First-principles data

Calculations on the reaction H2O(g) → O(surface) + H2(g) on Rh(100) + 3.5 O/nm² (adsorbed on the bare surface) (1.15 nm^2 surface supercell) with rev-vdW-DF2//r2SCAN+rVV10 (remark: r2SCAN+rVV10 missed its lab check) yield a mean reaction energy (from zero up to this coverage) of 0.22 eV.

With r2SCAN on r2SCAN+rVV10 geometries, we obtain for hexagonal 2H-MoS2 (P63/mmc) with S sites 1% occupied by As (3.7×10²⁰ dopants/cm³) (bulk layered host at its undoped r2SCAN+rVV10 lattice constants, regularly spaced neutral dopants, without spin-orbit effects) (remark: not checked against measurements) a Fermi level below the valence band edge (undoped host with as many holes in rigid bands) of 0.241 eV and a density of states at the Fermi level (undoped host with as many holes in rigid bands) of 2.3e+21 per eV per cm³.

With HSE06-D3//r2SCAN+rVV10, we obtain for Hf(MeCp)2Me(OMe) adsorbed on hydroxylated α-Al2O3(0001), with 15.3 bridging OH per nm² (adsorbed without dissociation, 0.73/nm²) (remark: not checked against measurements) an adsorption energy (negative if bound) of -1.18 eV.

With HSE06 (partly with r2SCAN force constants) + T-matrix and Boltzmann transport, we obtain for Mo on Ga's site in zinc-blende GaP (F-43m) (charge +1, 2 unpaired electrons, no free-carrier scattering, 1e20 defects/cm³) (remark: the same calculation in r2SCAN missed its lab check on dopants that give free carriers; the defect's scattering is probably a little low; leaves out scattering by the defect's spin or reorientation; from a small supercell, whose images affect the defect strongly) a reduction of the lattice thermal conductivity at 300 K of 43 % and an added thermal resistivity at 300 K of 6.5 m K/kW.

Calculations on a freestanding 1.21-nm-thick (110)-oriented thin film of nickel monoaluminide (Pm-3m, #221) (6 ML thick) with r²SCAN yield a density of states at the Fermi level of 0.423 states/(eV atom).

Calculations on an Al_Pb center in antiferroelectric lead(II) zirconate (at the 4h Wyckoff position, 8-fold O coordination averaging 2.73 Å, pure elements as reservoirs) with rev-vdW-DF2 with HSE06 band edges (remark: not checked against measurements) yield a formation energy with Fermi level in mid gap of -2.43 eV and a most stable charge with Fermi level in mid gap of 1 e.

With r2SCAN+rVV10, we obtain for the etch step (*Si)SiCl3 + HCl(g) → *SiH + SiCl4(g) (HCl breaking the last Si-Si back bond; once the site has reacted with 2 Cl2) on Si0.5Ge0.5(100)-(2×1), with one Cl on each dimer atom (1.22 nm² cell) (remark: includes the strain of a crowded layer; one random arrangement of the alloy; other bonds change too) a zero-point correction to the reaction energy (from the separated reactants to the separated products) of 0.06 eV.

Calculations on wurtzite-structure AlN containing 16.7 at.% magnesium and 8.33 at.% vanadium relative to total cations (zero pressure, one Al36Mg8V4N48 SQS, single-domain state) with DFT-LDA (remark: not checked against measurements) yield a piezoelectric constant e33 of 1.80 C/m², a piezoelectric constant e31 of -0.61 C/m², a piezoelectric constant e15 of -0.29 C/m² and a piezoelectric constant e31,f of a clamped film of -1.35 C/m².

With LAK on r2SCAN geometries, we obtain for a Ga atom (bonded to 4 O; 3.93 Å from the defect) at an O vacancy holding two H (charge 0; as two H on metals; the missing O was bonded to 2 In and 1 Zn; nearest metals In at 2.1 Å, In at 2.5 Å, Zn at 2.5 Å, Zn at 2.6 Å and Zn at 3.7 Å) in reduced-density amorphous InGaZnO4 (ρ = 4.75 g cm⁻³) (remark: such values missed their lab check; a learned potential made the glass) a quadrupole coupling C_Q of ⁷¹Ga of -17.2 MHz.

Calculations on a single Sb atom on unsupported monolayer hexagonal BN with a six-atom ring hole passivated by 6 H, one per rim atom with rev-vdW-DF2 on r2SCAN+rVV10 geometries (remark: not checked against measurements; assumes that the spin changes freely) yield a barrier to pass through the sheet from where it lands of 1.58 eV.

Calculations on the aqueous oxidation of the Si-Si bond of SiH2-SiH2 in the ring SiH2(SiH2)5 (a cluster model of amorphous silicon) by HO2⁻ (multistep oxidation in 1 M etchant with 3 extra explicit solvent waters) with ωB97M-V/C-PCM//B3LYP-D4 (remark: this method missed its lab check; the change with temperature is unreliable) yield a log10 of the Eyring rate per bond in s⁻¹ (80 °C, 1 mol/L of etchant) of 5.1.

With transition-state theory on rev-vdW-DF2//r2SCAN+rVV10, we obtain for H2O adsorbed on a full inhibitor layer of aniline (bound by aniline → C6H6N* + ½ H2; 2.0 per nm²) on clean (110) surface of tungsten (supercell area 1.48 nm², p_gas = 10 Pa) (remark: r2SCAN+rVV10 missed its lab check on layers' densities and losses; includes a rearrangement of the surface) a log10 of the equilibrium fractional coverage by the intact molecule, ignoring reactions (250 °C) of -5.3.

With rev-vdW-DF2//r2SCAN+rVV10, we obtain for AlMe2Cl adsorbed on fluorinated bixbyite In2O3(111), with 3.4 bridging F per nm² (adsorbed without dissociation, 0.56/nm²) (remark: not checked against measurements; at best metastable, as a reacted form is lower in r2SCAN+rVV10) an adsorption energy (against half a free [AlMe2Cl]2 molecule) of -1.39 eV.

With rev-vdW-DF2//PBE0-D3(BJ), we obtain for the gas-phase reaction Al(C2H5)2(dmap) → Al(dmap) + CH3CH2CH2CH3 (dmap: 1-dimethylamino-2-propoxide) (remark: not checked against measurements) a reaction enthalpy at 298 K of 110.3 kJ/mol.

Calculations on an O atom (bonded to 3 Ti of the surface) of adsorbed atomic O on TiN(111), with a full layer of O in the places of the next N, and H on one O in three (coverage 1.08 per nm²) with r2SCAN+rVV10 (remark: an idealized termination; a bond of the surface opens) yield a shortest bond length O-Ti (to the surface) of 1.82 Å, a longest bond length O-Ti (to the surface) of 2.04 Å and a height above the adsorbate-free surface's top heavy atom of 0.0 Å.

Calculations on the band of the bend of NH bonded to two Si (mixed with the Si-N stretch of NH2 bonded to Si; the 3rd highest in wavenumber of 3 such; one mode per cell) at the reacting site after the step N-H* + SiMe2(NMe2)2 → N-SiMe2(NMe2)* + HNMe2 on β-Si3N4(0001) with surface densities of 6.0 nm⁻² for NH2 and 6.0 nm⁻² for NH (supercell cross-section 1.5 nm²) with r2SCAN+rVV10 (remark: not checked against measurements; the product may have lower forms) yield an infrared intensity (per cell, field normal to the surface) of 2.3 km/mol.

With LAK on r2SCAN geometries, we obtain for a Zn atom (bonded to 5 O at 2.02 to 2.22 Å) in amorphous In-Ga-Zn oxide (In:Ga:Zn = 5:1:6) (defect-free, quenched sample 2) (remark: such values missed their lab check; a learned potential made the glass) a quadrupole coupling C_Q of ⁶⁷Zn of 25.2 MHz.

With r2SCAN on r2SCAN+rVV10 geometries, we obtain for a freestanding (001)-oriented antipolar Pbca HfO2 thin film with a thickness of 2 cation layers (indices based on a 10.0 × 5.2 × 5.0 Å unit cell, bare surfaces) (remark: not checked against measurements; the film left that phase as it relaxed, and what it became depends on the search) an excess energy per surface area (mean of both faces, relative to the crystal) of 1.474 J/m², an energy relative to the bulk monoclinic (P21/c) phase of 1240.7 meV per cation and a magnitude of the difference between its faces' vacuum levels of 0.00 eV.

Calculations on the reaction Al(N(CH3)2)(CH3)2* → Al(CH3)2* + N(CH3)2* on Mo(111) with r2SCAN+rVV10//rev-vdW-DF2 (remark: the same calculation in rev-vdW-DF2 missed its lab check; only an estimate, as no saddle converged) yield an activation barrier from the adsorbed reactant of 0.62 eV and an energy of the transition state relative to the gas-phase reactant of -3.47 eV.

With rev-vdW-DF2, we obtain for O8Ta3 (Pmma, #51) (remark: not checked against measurements; open d shells are described poorly without a U) a harmonic free energy of formation at 200 °C (from solid Ta and O2 gas at 1 bar) of -2.458 eV/atom, a harmonic free energy of formation at 300 °C (from solid Ta and O2 gas at 1 bar) of -2.395 eV/atom and a harmonic free energy of formation at 400 °C (from solid Ta and O2 gas at 1 bar) of -2.332 eV/atom.

With r2SCAN+rVV10, we obtain for a single Ar atom on a pristine freestanding h-BN monolayer (remark: r2SCAN+rVV10 missed its lab check on the few such cases measured) an adsorption energy (in its physisorption well, negative if bound) of -0.096 eV.

With ωB97X-D3(BJ), we obtain for the transition state of the gas-phase protolysis Pt(MeCp)(CH3)3 + HI → Pt(MeCp)(CH3)2I + CH4 (step 2 of the 2-step singlet mechanism) a Pt-C distance (bond that the reaction breaks) of 2.63 Å, a Pt-C Mayer bond order (bond that the reaction breaks) of 0.30, a H-I distance (bond that the reaction breaks) of 2.76 Å, a H-I Mayer bond order (bond that the reaction breaks) of 0.10, a Pt-I distance (bond that the reaction forms) of 3.64 Å and a Pt-I Mayer bond order (bond that the reaction forms) of 0.25.

Calculations on an extra Al atom in amorphous Ru37Ta37N26 (relaxed from the largest voids, mean over sites) with PBEsol on r2SCAN geometries (remark: not checked against measurements; a learned potential made the glass) yield a solution energy (against bulk Al) of -0.01 eV.

Calculations on GaAs (F-43m) with N on 3.12% of the As sites (6.9×10²⁰ cm⁻³) (periodic array of neutral dopants, at the undoped r2SCAN lattice, no spin-orbit coupling) with HSE06 on r2SCAN geometries (remark: not checked against measurements) yield a number of free carriers per dopant in the host's bands of 0.00, a calculated band gap of the undoped host of 1.304 eV and a calculated gap between the doped cell's filled and empty bands (at the sampled k-points) of 0.769 eV.

Calculations on the aqueous conversion of [Fe(NH3)3(H2O)3]³⁺ (octahedral, sextet) to [Fe(NH3)3(H2O)4]³⁺ (capped octahedral, sextet) (atom balance closed with H2O(liq)) with r2SCAN-D4/SMD//B3LYP-D4 with no outer waters (remark: not checked against measurements) yield a standard Gibbs energy change at 25 °C of 34.6 kJ/mol.

Calculations on a surface Al atom (bonded to 6 Ru and 3 Al, and to N of the adsorbate; level with the adsorbate-free surface's top heavy atom) beside adsorbed atomic N on clean (110) surface of RuAl (coverage = 1.00/nm2) with PBEsol ΔSCF on r2SCAN+rVV10 geometries (remark: its lab check passed, but had no case like this) yield a core-level Al 2p3/2 binding-energy shift (relative to the substrate's own line) of 0.58 eV.

Calculations on the surface reaction CH3CH2CH_ads → CH3CH2C_ads + H_ads on single-crystal Ru(10-15) with RPBE//rev-vdW-DF2 yield an activation barrier from the adsorbed reactant of 0.16 eV.

With r²SCAN, we obtain for a Ga atom (bonded to 4 O; 2.95 Å from the defect) at interstitial H (charge -1; as a hydroxyl; nearest metals Zn at 2.5 Å, Zn at 2.6 Å, Zn at 2.6 Å, In at 2.9 Å and In at 2.9 Å) in amorphous phase of In-Ga-Zn-O with 5:1:3 cation stoichiometry (remark: not checked against measurements; a learned potential made the glass; metals trap two of the electrons, and in HSE06 such forms are almost never as stable as charge +1; includes a lasting rearrangement of the glass; without the cell's charged background, about 0.2 eV higher per unit of positive charge; with the core hole its sign may differ) an initial-state Ga 1s binding-energy shift (relative to its element's mean in the defect-free film) of -0.04 eV and an initial-state Ga 1s binding-energy shift (relative to the same atom without the defect) of 0.02 eV.

Calculations on layered hexagonal (held flat) GaN with Ca on 8.33% of the cation sites and Ge on 8.33% of the cation sites (stress-free, one quasi-random Ga40Ca4Ge4N48 cell) with HSE06 on r2SCAN+rVV10 geometries (remark: not checked against measurements) yield an energy relative to the wurtzite phase of 430.2 meV per formula unit.

Calculations on the (EtCp)Ir(CO)2/NH3/H2 three-step thermal ALD process for Ir on Ir(111) (doses: 10 Pa for 2 s then 100 Pa for 10 s then 100 Pa for 10 s, with 5 s purges) with a mean-field microkinetic model on r2SCAN+rVV10//rev-vdW-DF2 (worse than guessing on published processes) (remark: this model missed its lab check; the precursor already loosens a ligand as it lands; the model has no sink for the precursor's carbon, so any that stays limits growth) yield a lowest temperature of the ALD window (scanned from 50 to 400 °C) of 325 °C.

With PBEsol + Boltzmann transport with a constant mean free path, we obtain for Ga13Nb5 (Cmmm, #65) (r²SCAN geometry, c < a < b setting) (remark: the same calculation in r2SCAN missed its lab check; so anisotropic that a polycrystal's value can lie far from the mean) an ordinary weak-field Hall coefficient at 295 K (negative if electron-like) (field along a) of 5.71 ×10⁻¹⁰ m³/C, an ordinary weak-field Hall coefficient at 295 K (negative if electron-like) (field along b) of 8.67 ×10⁻¹⁰ m³/C, an ordinary weak-field Hall coefficient at 295 K (negative if electron-like) (field along c) of 7.26 ×10⁻¹⁰ m³/C and an ordinary weak-field Hall coefficient at 295 K (negative if electron-like) (averaged over directions) of 7.21 ×10⁻¹⁰ m³/C.

With r2SCAN+rVV10, we obtain for a surface Si atom (bonded to 4 Ni and Si, and to As of the adsorbate; 0.1 Å above the adsorbate-free surface's top heavy atom) beside reacted AsH3 (split into AsH (on Ni and Si) and 2 × H (on Si)) on clean NiSi(010) surface (indexed in Pnma with b as the shortest axis) (coverage = 0.89/nm2) (remark: the thin slab distorts; the surface is metastable, as it has a lower form; other products may be lower) a shortest bond length Si-Ni of 2.26 Å, a longest bond length Si-Ni of 2.42 Å, a bond length Si-Si of 2.53 Å and a bond length Si-As (to the adsorbate) of 2.40 Å.